Simulation summary

When HgTl2Cl2 (#139) is calculated with PET-MAD-S 1.6 (machine-learned potential), the V/N is 36.7 A^3/atom.

We ran r2SCAN+rVV10 on Nb3Pt2 (#139) and found that its formation enthalpy is -0.57 eV/atom.

When Pb2ZnSSe2 (#164) is calculated with PBEsol, the C33 is 95.74 GPa, the C44 is 27.57 GPa, the νH is 0.371, the longitudinal wave velocity of the polycrystalline aggregate is 3.360 km/s, the polycrystalline transverse sound velocity is 1.524 km/s and the Debye temperature from elastic constants is 177.6 K.

When CaAl2Te4 (#66) is calculated with GW (G₀W₀@r2SCAN), the calculated band gap is 2.50 eV.